Simulation summary

[HSE06+D3] Zr3TiS8 [R-3m], sheet, 3 layers: E_vac − E_CBM = 5.47 eV
[optPBE-vdW] Cd₂ZnSSe₂ (112̄0) surface [P3m1], t_film = 10.3 Å: E_vac − E_CBM = 4.50 eV
[DFT-HSE06] Sc2InN3 [Cmcm], (001) surface, 6.8 Å film: E_vac − E_CBM = 2.11 eV
[DFT-HSE06] InAl3N4 [R3m], (11-20) surface, 4.8 Å film: E_vac − E_CBM = 3.65 eV
[mBEEF] BiSF [P3m1], sheet, 1 layer (remark: doubtful): E_vac − E_CBM = 5.16 eV
[MGGAC] Pb2CdS3 [Immm], (001) surface, 6.1 Å film: E_vac − E_CBM = 4.37 eV
[SCAN+rVV10] CsLiCdO₂ (010) surface [P1̄], t_film = 16.9 Å: E_vac − E_CBM = 2.13 eV
[DFT-PBEsol] Rb₂PBr₅, slab cut parallel to the (100) plane, thickness t ≈ 12 Å (ordered-cell indices), I substitution at the outermost Br sites: E_vac − E_CBM = 3.67 eV
[DFT-PBEsol] cubic Cs₂NaFeCl₆ (110) surface, t_film = 10.9 Å: E_vac − E_CBM = 5.74 eV
[r2SCAN+rVV10] ScAlO₃ (010) surface [P2₁/m], t_film = 11.3 Å: E_vac − E_CBM = 1.52 eV
[DFT-r2SCAN] CuGeO₃, neutral O vacancy (site 2 of 3) in a sheet, 30-atom supercell (remark: not the ground state; doubtful): E_vac − E_CBM = 5.97 eV
[HSE06+D3] CdAt₂ [R3̄m], 2D slab, N = 3 layers: E_vac − E_CBM = 3.92 eV